DFT results

## SiH3CH3 adsorbed on the Si-precovered (2.6 nm⁻²), Ni/Si-terminated (111) surface of NiSi, 1.16 nm² cell
RPBE//rev-vdW-DF2 results
remark: the same calculation in rev-vdW-DF2 missed its lab check on clean surfaces
E_ads (negative if bound): 0.14 eV
adsorption energy difference from the bare surface (positive if weaker): 0.00 eV